1. 1T-niobium diselenide (space group P$\bar{3}$m1): PBEsol+DMFT largest lasting moment of a d shell in the paramagnet 0.157 μB, largest instantaneous moment of a d shell 1.707 μB, mass enhancement of the quasiparticles 1.127
2. NiIrCo$_2$ (space group F222): PBEsol+DMFT largest lasting moment of a d shell in the paramagnet 0.739 μB, largest instantaneous moment of a d shell 1.628 μB, mass enhancement of the quasiparticles 1.884